* wurtzite AlN (P63mc), K on Al's site, charge -1, spin 1/2, about Cs symmetry, nucleus: Al with 4 N at 1.88 to 1.90 Å, 3.2 Å from the atom with the most spin, mean of 2 alike: HSE06 aluminum-27 nuclear quadrupole coupling eQV_zz/h 2.25 MHz, EFG asymmetry (Vxx − Vyy)/Vzz 0.77, site spin magnetisation (Voronoi-cell integration) -0.001 electrons
* α-Al2O3 (R-3c), Ru_Al, charge +2, spin 3/2, about C3 symmetry, nucleus: Al with 6 O at 1.82 to 2.05 Å, 3.6 Å from the atom with the most spin, mean of 3 alike: DD-PBE0 on HSE06 geometries aluminum-27 nuclear quadrupole coupling eQV_zz/h 4.12 MHz, site spin magnetisation (Voronoi-cell integration) 0.004 electrons